First-principles data

formula; symmetry; case; method; remark; result; experiment
(100)-oriented GaIn2NAs2 surface; #44; 7.7 Å thick film; DFT-PBEsol; -; γ_surf 0.38 J m-2; -
FeCo3; #221; -; DFT-PBEsol; -; cell volume per atom 10.6 Å³ per atom; -
(11-20)-oriented Al2CS surface; #166; 4.8 Å thick film; DFT-PBE; -; density of states within about 0.2 eV of the Fermi energy 0.260 states/eV per atom; -
rhombohedral CsGeBr3; #160; -; DFT-PBE; -; cell volume per atom 38.7 Å³ per atom; -
CrKSbAsS7; #1; -; DFT-PBE; -; net spin moment 0.27 μB per atom; -
ZnRuB4; #25; neutral H at an interstitial site, 24-site supercell; DFT-PBE; -; greatest distance moved by any host atom 0.094 angstrom; -
Al2PbGeI2; P3m1; -; PBE+D3; without LO-TO splitting; highest phonon wavenumber at q = 0 (without LO–TO splitting) 257 cm-1; -
(100)-oriented HInO2 surface; #31; 6.7 Å thick film; r2SCAN+rVV10; -; ionization potential (IP) 6.94 eV; -
Hg2MgTe3; #119; -; DFT-r2SCAN; -; "unit cell dimension a 4.641 angstrom; length of lattice vector c 19.46 angstrom; theoretical density 6.405 g/cm3; mean distance to the closest neighbouring atom 2.820 angstrom; shortest interatomic distance 2.796 angstrom"; -
Ru2B3; #194; -; DFT-PBEsol; -; "unit cell dimension a 2.892 angstrom; length of lattice vector c 12.75 angstrom; theoretical density 8.439 g/cm3; mean distance to the closest neighbouring atom 2.044 angstrom; shortest interatomic distance 1.845 angstrom"; a = 2.905, c = 12.81 Å (hexagonal), density = 8.32 g/cm³ (hexagonal, theoretical density)
As2Se3; -; two-dimensional crystal; HSE06@PBE; -; "calculated widest gap in the density of states around EF 2.142 eV; calculated E_LUMO − E_HOMO 2.142 eV"; -
Hf2SnZrSi2O12; #5; -; PBE0; -; calculated bandgap 6.41 eV; -